DFT results

When the band of the Si-O stretch of O bonded to Hf and Si (mixed with the Hf-O stretch of O bonded to Hf and Si; one mode per cell) at the reacting site before the step O-HfBr3* + H2S → O-HfBr2(SH)* + HBr (earlier: HfBr4 binds at O-H and loses Br as HBr) on (101)-oriented alpha-cristobalite SiO2 with 4.9 Q3 Si-OH surface sites per nm² (1.6 nm² surface cell) is calculated with r2SCAN+rVV10 (remark: not checked against measurements), the infrared intensity I⊥ (per cell, field perpendicular to the surface plane) is 360 km/mol.

When the band of the wag of GeH2 bonded to C and Si (mixed with the rock of CH3 bonded to Ge; one mode per cell) at the reacting site after the step GeH3CH3(g) → GeH2CH3* + H* (at the two atoms of one dimer (bare Si and bare Si)) on clean Si(001)-2×1 (2.4 nm² cell) is calculated with DFT-PBEsol (remark: not checked against measurements; the product may have lower forms), the infrared intensity I⊥ (per cell, field perpendicular to the surface plane) is 15 km/mol.

When the band of the O-H stretch of hydrogen-bonded OH bonded to two Zn (one mode per cell) at the reacting site before the step O-SiH2(NEt2)* + H2O → O-SiH2(OH)* + HNEt2 (earlier: SiH2(NEt2)2 binds at O-H and loses NEt2 as HNEt2) on amorphous InGaZnO4 with 6.9 OH per nm² (1.2 nm² cell) is calculated with rev-vdW-DF2 (remark: not checked against measurements; one small patch, and a learned potential made the glass), the infrared intensity I⊥ (per cell, field perpendicular to the surface plane) is 16 km/mol.

We ran r2SCAN+rVV10 on the band of the wag of H bonded to B and Ru (the higher in wavenumber of 2 such; one mode per cell) at the reacting site after the step BH3 → BH2* + H* on Ru(0001) (clean) (1.0 nm² surface cell) (remark: not checked against measurements; the product may have lower forms) and found that its infrared intensity I⊥ (per cell, field perpendicular to the surface plane) is 0.2 km/mol.

We ran DFT-PBEsol on the band of the scissor of NH2 bonded to Si (mixed with the scissor of NH2 bonded to Hf and Si; the higher in wavenumber of 2 such; one mode per cell) at the reacting site after the step N-H* + Hf(NMe2)4 → N-Hf(NMe2)3* + HNMe2 on β-Si3N4(10-10) (NH2: 4.5 nm⁻², NH: 4.5 nm⁻²) (1.3 nm² surface cell) (remark: not checked against measurements; the product may have lower forms) and found that its infrared intensity I⊥ (per cell, field perpendicular to the surface plane) is 7.7 km/mol.

We ran rev-vdW-DF2 on the band of the bend of OH bonded to Hf (mixed with the Hf-O stretch of OH bonded to Hf; bend of OH bonded to two Hf; one mode per cell) at the reacting site before the step O-H* + SiMe3(NMe2) → O-SiMe3* + HNMe2 on amorphous HfO2 surface carrying 6.7 × 10¹⁴ OH/cm² (1.2 nm² surface cell) (remark: not checked against measurements; one small patch, and a learned potential made the glass; less sure, as it couples to atoms that were held) and found that its infrared intensity I⊥ (per cell, field perpendicular to the surface plane) is 43 km/mol.

We ran DFT-PBEsol on the band of the O-H stretch of weakly hydrogen-bonded OH bonded to two Al (the higher in wavenumber of 2 such; one mode per cell) at the reacting site after the step O-SiMe3* + Al2Me6 → O-Al2Me5* + SiMe4 (earlier: SiMe3(NMe2) binds at O-H and loses NMe2 as HNMe2) on (0001)-oriented α-Al2O3 with a hydroxylated surface (15.3 bridging OH sites/nm²) (1.4 nm² surface cell) (remark: not checked against measurements; the product may have lower forms) and found that its infrared intensity I⊥ (per cell, field perpendicular to the surface plane) is 26 km/mol.

When the band of the C-C stretch of CH bonded to two C and Ru (the higher in wavenumber of 2 such; 2 modes per cell) at the reacting site after the step RuCp2 → Ru(C5H5)* + C5H5* on Rh(111) (clean) (1.0 nm² surface cell) is calculated with DFT-PBEsol (remark: not checked against measurements; the product may have lower forms), the infrared intensity I⊥ (per cell, field perpendicular to the surface plane) is 0.2 km/mol.

When the band of the skeletal bend at N bonded to two C and Hf (mixed with the skeletal bend at Hf bonded to C and three N; symmetric Hf-N stretch of N bonded to two C and Hf; one mode per cell) at the reacting site after the step C-H* + Hf(NMe2)4 → C-Hf(NMe2)3* + HNMe2 on H-terminated diamond(111) (one H per surface C atom) (0.9 nm² surface cell) is calculated with rev-vdW-DF2 (remark: not checked against measurements; the product may have lower forms), the infrared intensity I⊥ (per cell, field perpendicular to the surface plane) is 2.2 km/mol.